Simulation summary

When LaAmN2 (No. 166) is calculated with HSE06 hybrid DFT, the theoretical band-gap energy is 0.00 eV.
We ran r2SCAN meta-GGA on V3W2 (No. 12) and found that its λ at the reflectance dip is 410 nm and its R at the reflectance dip is 52 %.
We ran r²SCAN+U on GdVO3 (No. 7) and found that its magnetic moment per atom is 0.00 Bohr magnetons per atom.
When Sc4GeCl6 (Pbam) is calculated with r²SCAN+rVV10, the worst-axis resistivity scaling figure of merit ρ0 × λ is 553 ×10⁻¹⁶ Ω m².
When MgFe2O4 (No. 63) is calculated with r²SCAN+U, the electron effective mass along a is 1.0 m₀, the me*[001] is 33 m₀ and the me* along b is 38 m₀.
We ran r2SCAN meta-GGA on Au5Zn6Ga (No. 65) and found that its theoretical band-gap energy is 0.00 eV.
When Nb3Mn3Ge2Si (P-62m) is calculated with r2SCAN meta-GGA, the 4p-projected electron count per Ge site in the occupied bands is 3.1, the mean energy of the filled germanium 4p states measured from the Fermi level is -3.70 eV, the 3p-projected electron count per Si site in the occupied bands is 3.2 and the mean energy of the filled silicon 3p states measured from the Fermi level is -3.87 eV.
When LiFeO2 (No. 33) is calculated with r2SCAN meta-GGA, the mean Fe spin moment together with the spin it induces in its surroundings is 4.64 μB.
We ran r2SCAN meta-GGA on AgTi2Se4 (No. 10) and found that its 4d-projected electron count per Ag site in the occupied bands is 9.8, its mean energy of the filled silver 4d states measured from the Fermi level is -4.39 eV, its 3d-projected electron count per Ti site in the occupied bands is 2.7, its mean energy of the filled titanium 3d states measured from the Fermi level is -2.95 eV, its 4p-projected electron count per Se site in the occupied bands is 4.6 and its mean energy of the filled selenium 4p states measured from the Fermi level is -3.56 eV.
When Zr2Re (No. 136) is calculated with r2SCAN meta-GGA, the average volume per atom is 19.6 A^3/atom.
When HfAgB (No. 63) is calculated with r2SCAN meta-GGA, the unscreened Drude plasma frequency ħω_p is 4.25 eV, the minimum unscreened plasma energy over polarizations is 2.23 eV, the lowest plasmon excitation energy is 16.29 eV, the solar absorptivity of the opaque material is 48 %, the VLT (10 nm film) is 29 % and the width of the photon-energy range with hyperbolic dispersion is 0.20 eV.
When Na3Zn4F12 (No. 204) is calculated with r2SCAN meta-GGA, the CIE L* is 12, the redness (a*) is -2, the color parameter b* is 11 and the chroma in the CIE L*a*b* colour space is 12.
When Eu2O2S (P-3m1) is calculated with r2SCAN meta-GGA, the B/G is 1.83, the longitudinal acoustic velocity is 5.06 km s⁻¹, the transverse elastic wave velocity vt is 2.85 km s⁻¹, the average sound velocity is 3.17 km s⁻¹, the Debye temperature is 363 K and the minimum lattice thermal conductivity is 0.89 W/(m·K).
We ran r²SCAN+U+rVV10 on Rb2MnI5 (No. 107) and found that its energy above the convex hull is 76 meV/atom, its crystallographic density Dx is 4.09 g cm⁻³ and its formation energy E_f calculated with spin–orbit coupling (SOC) is -1.105 eV/atom.
When Hf3PdAl3Ge2 (No. 189) is calculated with r2SCAN meta-GGA, the worst-axis resistivity scaling figure of merit ρ0 × λ is 37.8 ×10⁻¹⁶ Ω m².
When Sr3Ag2Sb3 (No. 63) is calculated with r²SCAN+rVV10, the average volume per atom is 29.0 A^3/atom.